Simulation summary

| Formula | Case | Functional | Remark | Result |
|---|---|---|---|---|
| aqueous cleavage of the Ti-N bond of Ti(NH2)3-NHTi(NH2)3 (a cluster model of a nitrogen-rich nitride of Ti) by F⁻ | microsolvated by 3 extra waters, 1 mol/L etchant, metal binds the entering ligand first | ωB97M-V/SMD//B3LYP-D4 | this method missed its lab check; no saddle was found, so a constrained structure stands in for it; includes the metal's uptake of water; the metal may hold too few waters; forms with a further bridge, which can be much lower, were left out | electronic energy of the titanium–nitrogen bond cleavage transition state (TS2) referenced to the infinitely separated reactants -375.3 kJ mol⁻¹ |
| aqueous reaction in which the HO₂⁻ anion oxidizes the germanium–silicon bond of the SiGe model cluster Ge(SiH₃)(OH)₂-SiH₃ | 1 mol L⁻¹ etchant, stepwise oxidation mechanism, no extra explicit waters | ωB97M-V/SMD//B3LYP-D4 | this method missed its lab check; no saddle was found, so a constrained structure stands in for it; with so few waters the separated reactants lie too high, so the etchant seems too reactive | electronic energy of the germanium–silicon bond cleavage transition state (TS2) referenced to the infinitely separated reactants -70.5 kJ mol⁻¹ |
| cleavage of the Ta–O bond by HCl in water for the TaO(OH)₂-OTaO(OH)₂ cluster model of Ta₂O₅ | 3 additional explicit water molecules, 1 M preassociated etchant, incoming ligand binds to the metal first | ωB97M-V/SMD//B3LYP-D4 | this method missed its lab check; no saddle was found, so a constrained structure stands in for it; includes the metal's uptake of water; the metal may hold too few waters; forms with a further bridge, which can be much lower, were left out | electronic energy of the tantalum–oxygen bond cleavage transition state (TS2) referenced to the infinitely separated reactants -115.5 kJ mol⁻¹ |
| the aqueous cleavage of the Ga-As bond of Ga(OH)2(H2O)-AsH2 (a cluster model of GaAs) by water | no further explicit waters, etchant at 1 mol/L, hydrolysis | ωB97M-V/SMD//B3LYP-D4 | this method missed its lab check; no saddle was found, so a constrained structure stands in for it; includes the metal's uptake of water; the metal may hold too few waters | electronic energy of the gallium–arsenic bond cleavage transition state (TS2) referenced to the infinitely separated reactants 61.2 kJ mol⁻¹ |
| the aqueous oxidation of the Ge-H bond of GeH(SiH3)F-H (a cluster model of SiGe) by H2O2 | 3 further explicit waters, etchant at 1 mol/L, multistep oxidation | ωB97M-V/SMD//B3LYP-D4 | this method missed its lab check; probably too high, as this functional overestimates saddles with a long O-O bond | electronic energy of the second transition state relative to the separated reactants (H-O forms, Ge-H breaks and O-O breaks) 95.5 kJ/mol |
| aqueous-phase oxidation of InCl₂(H₂O)-NH₂ (a model cluster for InN) with H₂O₂ at the In-N bond | microsolvated by 3 additional H2O, c(etchant) = 1 mol/L, oxidation in multiple steps | ωB97M-V/SMD//B3LYP-D4 | this method missed its lab check; probably too high, as this functional overestimates saddles with a long O-O bond; includes the metal's uptake of water; the metal may hold too few waters | electronic energy of the second transition state relative to the separated reactants (In-O forms, N-O forms, In-N breaks and O-O breaks) 70.6 kJ/mol |
| breaking of the silicon–germanium bond of Si(OSiH₃)(GeH₃)₂-GeH₃, a cluster mimicking SiGe covered by its native oxide, by the HF₂⁻ ion in water | associative pathway, 3 additional explicit waters, etchant concentration 1 mol/L | ωB97M-V/SMD//B3LYP-D4 | this method missed its lab check; no saddle was found, so a constrained structure stands in for it | electronic energy of the silicon–germanium bond cleavage transition state (TS2) referenced to the infinitely separated reactants -8.4 kJ mol⁻¹ |
| aqueous cleavage of the Si-F bond of Si(OH)3-F by water (helped by F⁻) | associative pathway, 3 additional explicit waters, etchant concentration 1 mol/L | ωB97M-V/SMD//B3LYP-D4 | this method missed its lab check; the vibrations don't confirm a saddle | electronic energy change from the isolated reactants to transition state 2 (hydrogen transfer) -32.8 kJ mol⁻¹ |
| the aqueous oxidation of the Ge-H bond of Ge(SiH3)F2-H (a cluster model of SiGe) by H2O2 | 3 further explicit waters, etchant at 1 mol/L, multistep oxidation | ωB97M-V/SMD//B3LYP-D4 | this method missed its lab check; probably too high, as this functional overestimates saddles with a long O-O bond | electronic energy of the second transition state relative to the separated reactants (H-O forms, Ge-H breaks and O-O breaks) 77.9 kJ/mol |
| the aqueous cleavage of the Si-Si bond of SiH(SiH3)2-SiH3 (a cluster model of silicon) by NH2O⁻ | 3 further explicit waters, etchant at 1 mol/L, associative path | ωB97M-V/SMD//B3LYP-D4 | this method missed its lab check; no saddle was found, so a constrained structure stands in for it | electronic energy of the second transition state (Si–Si bond breaking) with respect to the isolated reactants 0.7 kJ mol⁻¹ |